Simulation summary

| Compound | Symmetry | Method | Size of the spin moment per plutonium atom with spin-orbit interaction included [μ_B] | net spin magnetic moment including spin–orbit interaction [μB per formula unit] |
|---|---|---|---|---|
| KPu2Br6 | P-31m | r2SCAN+U | 5.05 | 10.72 |